Computed values

Ba3Mn2O6 in I4/mmm / r2SCAN+U / mean phonon frequency (Ba): 110 cm-1 / mean phonon frequency (Mn): 256 cm-1 / mean phonon frequency (O): 313 cm-1
CaMgSn in No. 129 / r2SCAN meta-GGA / mean phonon frequency (Ca): 139 cm-1 / mean phonon frequency (Mg): 213 cm-1 / mean phonon frequency (Sn): 100 cm-1
In3AsTe3 in No. 8 / r2SCAN+rVV10 / mean phonon frequency (In): 115 cm-1 / mean phonon frequency (As): 168 cm-1 / mean phonon frequency (Te): 98 cm-1
ZnInAlSe4 in I-4 / r2SCAN+rVV10 / mean phonon frequency (Zn): 144 cm-1 / mean phonon frequency (In): 127 cm-1 / mean phonon frequency (Al): 315 cm-1 / mean phonon frequency (Se): 150 cm-1